Computed values

Compound	Symmetry	Method	Density [g/cm^3]	Formation energy ΔE_cp relative to the most competing phases [meV/atom]	Cohesive energy E_c [eV per atom]
LiSbSi2O6	C2/c	r²SCAN	3.67	25	5.56